{"compound": "CoTeO₄", "space_group": "P2/m", "method": "r2SCAN+U+rVV10", "Co-projected mean phonon frequency [1/cm]": 204, "Te-projected mean phonon frequency [1/cm]": 237, "O-projected mean phonon frequency [1/cm]": 467}